Calculations on LaPt2SbAs (P4/nmm, no. 129) with DFT (r2SCAN) yield an intensity reflection coefficient at 450 nm of 48 %, an intensity reflection coefficient at 550 nm of 47 %, an intensity reflection coefficient at 633 nm of 46 % and an intensity reflection coefficient at 650 nm of 47 %. With DFT (r2SCAN), we obtain for Fe7Co (Im-3m, no. 229) a DOS at E_F of 0.74 per eV per atom. Calculations on WRh9Ga2 (P4/mmm, no. 123) with DFT (r2SCAN) yield a nearest-neighbour Rh–Ga distance of 2.66 Å, a nearest-neighbour spacing d(Rh–Rh) of 2.67 Å and a nearest-neighbour W–Rh distance of 2.67 Å. Calculations on NaYbCu2F8 (I422, no. 97) with r2SCAN+U yield an E_f of -2.9 eV per atom. Calculations on ThGa (Pnma, no. 62) with DFT (r2SCAN) yield a plasma frequency of 3.06 eV, a root mean square (RMS) electron velocity on the Fermi surface of 3.62 ×10⁵ m/s, a ρ_0 × λ of 20.5 ×10⁻¹⁶ Ω m², a minimum plasma frequency of 2.13 eV, a largest principal plasma frequency of 4.19 eV and a best-axis ρλ of 11.6 ×10⁻¹⁶ Ω m². With r2SCAN+U, we obtain for Ba4CaCu2Fe4F28 (C2, no. 5) an elastic tensor component C46 of -0.1 GPa. With DFT (r2SCAN), we obtain for AmP (Fm-3m, no. 225) an imaginary part of the interband dielectric function at 3 eV of 7.1 and an imaginary part of the interband dielectric function at 5 eV of 7.7. Calculations on Ag9BS6 (P1) with DFT (r2SCAN) yield an electron effective mass along an axis tilted 14 degrees from [111] of 0.15 m_0, an electron effective mass along an axis tilted 14 degrees from [01−1] of 0.19 m_0 and an electron effective mass at 10° from the a axis of 0.21 m_0. Calculations on Ba2La3NpN6 (C2/m, no. 12) with DFT (r2SCAN) yield a DOS at E_F of 0.39 per eV per atom. With r2SCAN shifted to the HSE06 gap, we obtain for Hf(AsO4)F (C2/m, no. 12) a refractive index for 589 nm light polarised parallel to the b-axis of 1.77, a RI at 589 nm (vibration direction 11° from a) of 1.81 and a refractive index (589 nm, 28° from c) of 1.83. With r2SCAN+U shifted to the HSE06 gap, we obtain for PbMnO(BO3) (Pnma, no. 62) a refractive index at 589 nm for light polarized along a of 2.05, a refractive index for 589 nm light polarised parallel to the b-axis of 2.22 and a refractive index at 589 nm for light polarized along c of 2.23. With r2SCAN+rVV10, we obtain for LiHI (C2/m, no. 12) an in-plane effective electron mass m*_e,∥ of 0.50 m_0, a conduction-band density-of-states effective mass of 0.59 m_0, a conduction-band effective DOS at room temperature of 1.1e+19 cm^-3, an energy separation to the next conduction band of 1.38 eV, a hole effective mass of 6.4 m_0 and a hole effective mass parallel to the layers of 5.0 m_0. With r2SCAN+U, we obtain for GdNi7O12 (Im-3, no. 204) a V/N of 9 Å³ per atom. With DFT (r2SCAN), we obtain for CsTcF8 (P4/nmm, no. 129) a m_e* along c of 4.0 m_0. With r2SCAN+rVV10, we obtain for C10H6Br2Cl2CuI2N2 (C2/c, no. 15) an electric field gradient V_zz at Br of 76.7 ×10²¹ V/m², an asymmetry parameter η of the Br EFG tensor of 0.09, a Br quadrupolar coupling constant C_Q (absolute value) of 573 MHz, a highest nuclear quadrupole resonance frequency of bromine of 287 MHz, an electric field gradient V_zz at Cl of 12.5 ×10²¹ V/m² and an asymmetry parameter η of the Cl EFG tensor of 0.34. With hybrid DFT (HSE06), we obtain for La7FeBr12 (R-3, no. 148) a calculated energy band gap of 0.6 eV. Calculations on Na2Ni3(PO4)2(OH)2 (C2/m) with r2SCAN+U yield an elastic shear modulus of 44.1 GPa, a Young's modulus E of 115 GPa, a transverse contraction ratio of 0.30, a mass density of 3.82 g/cm3, a bulk modulus of 96.0 GPa and a universal anisotropy index A^U of 0.73. Calculations on Nb4C2BiS (P-6m2, no. 187) with DFT (r2SCAN) yield an elastic shear modulus of 64.8 GPa, a Young's modulus E of 172 GPa, a transverse contraction ratio of 0.33, a mass density of 8.65 g/cm3, a bulk modulus of 165 GPa and a universal anisotropy index A^U of 0.05. Calculations on TaSiAs (P4/nmm, no. 129) with DFT (r2SCAN) yield an avg. Im ε_inter for λ from 800 to 2500 nm of 17. Calculations on La2MgRuO6 (R-3, no. 148) with DFT (r2SCAN) yield an E_f of -2.9 eV per atom. With r2SCAN with spin–orbit coupling, we obtain for Mn (Cmcm, no. 63) a magnetocrystalline anisotropy energy per unit volume of 0.97 MJ/m³ and an anisotropy energy E_ani of 0.089 meV per magnetic atom. With r2SCAN+U, we obtain for Na3VSiO4(BO3) (P21/m, no. 11) an electric field gradient V_zz at B of 2.53 ×10²¹ V/m², an asymmetry parameter η of the B EFG tensor of 0.48, a B quadrupolar coupling constant C_Q (absolute value) of 2.49 MHz and a highest nuclear quadrupole resonance frequency of boron of 1.29 MHz. Calculations on SrWMnP2 (I-4m2, no. 119) with DFT (r2SCAN) yield an intensity reflection coefficient at 450 nm of 40 %, an intensity reflection coefficient at 550 nm of 43 %, an intensity reflection coefficient at 633 nm of 40 % and an intensity reflection coefficient at 650 nm of 40 %. Calculations on ZrNb3V8 (P3m1, no. 156) with DFT (r2SCAN) yield a bulk elastic modulus of 182 GPa. With DFT (r2SCAN), we obtain for Gd5Lu3O12 (I212121, no. 24) an energy above the hull (EAH) of 9 meV per atom, a cohesive energy of 7.12 eV per atom and a mass density of 8.30 g/cm3. Calculations on CaNi5Zn7 (Imm2, no. 44) with DFT (r2SCAN) yield an imaginary part of the interband dielectric function at 0.5 eV of 109, an imaginary part of the interband dielectric function at 0.75 eV of 54, an imaginary part of the interband dielectric function at 1 eV of 35, an imaginary part of the interband dielectric function at 1.25 eV of 25, an imaginary part of the interband dielectric function at 1.5 eV of 21 and an imaginary part of the interband dielectric function at 2 eV of 17. With DFT (r2SCAN), we obtain for ScCu4Zn (F-43m) an elastic shear modulus of 57.3 GPa, a Young's modulus E of 150 GPa, a transverse contraction ratio of 0.31, a mass density of 7.47 g/cm3, a bulk modulus of 131 GPa and a universal anisotropy index A^U of 0.23. With DFT (r2SCAN), we obtain for Y5Al2Ge (I4/mcm, no. 140) a plasma frequency of 1.85 eV, a root mean square (RMS) electron velocity on the Fermi surface of 2.21 ×10⁵ m/s, a ρ_0 × λ of 34.5 ×10⁻¹⁶ Ω m², a minimum plasma frequency of 1.56 eV, a largest principal plasma frequency of 1.97 eV and a best-axis ρλ of 30.3 ×10⁻¹⁶ Ω m². With r2SCAN+U, we obtain for Sr3NiTa2O9 (P-3m1, no. 164) an effective mass of electrons in the (001) plane of 0.87 m_0 and a m_e* along c of 1.7 m_0. Calculations on CaScNi2Ge2 (P-3m1, no. 164) with DFT (r2SCAN) yield an electric field gradient V_zz at Ge of 12.7 ×10²¹ V/m², an asymmetry parameter η of the Ge EFG tensor of 0.00, a Ge quadrupolar coupling constant C_Q (absolute value) of 60.4 MHz and a highest nuclear quadrupole resonance frequency of germanium of 10.1 MHz. With DFT (r2SCAN), we obtain for Ba3Ga2TiO8 (P-3m1, no. 164) an average QTAIM atomic volume of Ba of 22.8 Å3, an average QTAIM atomic volume of Ga of 8.7 Å3, an average QTAIM atomic volume of Ti of 6.9 Å3 and an average QTAIM atomic volume of O of 14.4 Å3. Calculations on Na2HfSe2S (C2/m) with hybrid DFT (HSE06) yield a calculated E_g^dir of 2.49 eV, a calculated electronic band gap E_g with SOC included of 2.37 eV and a calculated direct band gap with SOC of 2.44 eV.